DFT results

[GGA-PBE] α-quartz silicon dioxide (P3_221): ΔE (vs. Cc phase) = 7.85 meV per atom